Simulation summary

Crystal & Case & Theory & Remark & ¹³⁹La A-tensor principal component (smallest in magnitude) [MHz] & Middle eigenvalue of the ¹³⁹La hyperfine interaction tensor (ordered by absolute value) [MHz] & Largest-magnitude principal value of the ¹³⁹La hyperfine tensor [MHz] \\
\hline
A-La$_2$O$_3$ & aluminum substituting for lanthanum (Al$_{\mathrm{La}}$), charge +1, spin 1/2, about Cs symmetry, nucleus: La with 7 O at 2.35 to 2.74 Å, 2.74 Å from the atom with the most spin, mean of 2 alike & HSE06 & the isotropic part lacks core polarization & -13.5 & -14.6 & -17.0 \\